Computed values

1. [Ge(C₂H₂O₃)(OH)₂(H₂O)] species in an aqueous medium, trigonal bipyramidal, singlet, ligand bound by 1 alcohol O and 1 carboxyl O; ligand, in any protonation state: glycolate: B3LYP-D4/C-PCM with no outer waters bond length from Ge to the ligand's alcohol O 1.801 Å, bond length from Ge to the ligand's carboxyl O 1.904 Å, bond length from Ge to hydroxide 1.778 Å, bond length from Ge to water 2.094 Å